Calculated properties

* chalcopyrite CuGaTe₂ (space group I-42d): r²SCAN high-frequency dielectric constant ε∞ (r2SCAN) 11.46; vs measured: electronic permittivity = 8 (chalcopyrite, from refractive index squared)